First-principles data

Formula, Space group, experiment, Functional, Result
Cu₁₀MgCa, "Pmmm, orthorhombic", -, r²SCAN, density 6.85 g/cm³; energy above competing phases 28 meV/atom; cohesive energy 3.62 eV/atom; states at Fermi level 0.31 per eV per atom
MgCdZn2Te4, I-42m, -, r2SCAN+rVV10, density 5.22 g/cm³; energy above competing phases 17 meV/atom; cohesive energy 2.70 eV/atom
SnIn₂ZnO₆, "R3, rhombohedral", -, r²SCAN, density 7.02 g/cm³; energy above competing phases 40 meV/atom; cohesive energy 4.40 eV/atom
BaZnBO₃F, "P6̄, hexagonal", -, r²SCAN, density 4.89 g/cm³; energy above competing phases 8 meV/atom; cohesive energy 5.54 eV/atom
RbMoSbO6, Ima2, -, r²SCAN, density 4.81 g/cm³; energy above competing phases -22 meV/atom; cohesive energy 4.85 eV/atom
Pt₃CaGe, "P4mm, tetragonal", -, r²SCAN, density 12.53 g/cm³; energy above competing phases -17 meV/atom; cohesive energy 5.44 eV/atom; states at Fermi level 0.23 per eV per atom
TaDyO₄, "P1̄, triclinic", -, r²SCAN, density 9.10 g/cm³; energy above competing phases 19 meV/atom
Li3Sr3Ni4N4, Immm, -, LDA, density 4.32 g/cm³; energy above competing phases -19 meV/atom; states at Fermi level 0.43 per eV per atom
Cu2AlBSe4, I-4, -, r2SCAN+rVV10, density 5.26 g/cm³; energy above competing phases 31 meV/atom; cohesive energy 4.08 eV/atom
Sn₁₂Au₄La, "Im3̄, cubic", -, r²SCAN, density 8.81 g/cm³; energy above competing phases 22 meV/atom; cohesive energy 3.55 eV/atom; states at Fermi level 0.31 per eV per atom
CaGe, "Cmcm, orthorhombic", -, optB86b-vdW, density 3.86 g/cm³; energy above competing phases -49 meV/atom; states at Fermi level 0.43 per eV per atom
V₃GaO₉, "C2/c, monoclinic", -, r2SCAN+U, density 3.12 g/cm³; energy above competing phases 7 meV/atom
TlNbB2O6, Pna21, -, r²SCAN, density 5.03 g/cm³; energy above competing phases -4 meV/atom; cohesive energy 6.27 eV/atom
FeLaGe₃, "I4mm, tetragonal", -, r²SCAN, density 7.13 g/cm³; energy above competing phases 32 meV/atom; cohesive energy 4.49 eV/atom; states at Fermi level 0.32 per eV per atom
Zn₃Mo₂O₁₁Te, "C2/m, monoclinic", -, r2SCAN+U, density 5.40 g/cm³; energy above competing phases 13 meV/atom
Sc₃Ge, "Pm3̄m, cubic", -, r²SCAN, density 4.15 g/cm³; energy above competing phases 154 meV/atom; cohesive energy 4.45 eV/atom; states at Fermi level 0.56 per eV per atom
Cd₂Au, "P6₃/mmc, hexagonal", -, r²SCAN, density 11.85 g/cm³; cohesive energy 2.01 eV/atom; states at Fermi level 0.236 per eV per atom
low-cristobalite GaPO₄, -, "density 3.26 g/cm³ (orthorhombic (pseudotetragonal), metastable modification, X-ray density)", r²SCAN, density 3.27 g/cm³; energy above competing phases 8 meV/atom; cohesive energy 5.20 eV/atom
Bi2Se, P-3m1, -, r2SCAN+rVV10, density 8.85 g/cm³; energy above competing phases 58 meV/atom; cohesive energy 2.76 eV/atom; states at Fermi level 0.474 per eV per atom
SnFeNaO₄, "P2₁/c, monoclinic", -, r2SCAN+U, density 5.52 g/cm³; energy above competing phases 6 meV/atom
PbCd₂SiP₄, "I4̄, tetragonal", -, r²SCAN, density 5.04 g/cm³; energy above competing phases 88 meV/atom
Zr₈N₅, "R3̄m, rhombohedral", -, r²SCAN, density 6.83 g/cm³; energy above competing phases 31 meV/atom; cohesive energy 6.86 eV/atom; states at Fermi level 0.53 per eV per atom
NbSbO₄, "Pbcn, orthorhombic", "NbSbO4 (stibiocolumbite, Pna21): density 5.68 g/cm³", r2SCAN+rVV10, density 5.61 g/cm³; energy above competing phases 133 meV/atom; cohesive energy 5.71 eV/atom
SrNi4Cu8, I4/mmm, -, r²SCAN, density 8.23 g/cm³; energy above competing phases 53 meV/atom; cohesive energy 3.95 eV/atom; states at Fermi level 0.52 per eV per atom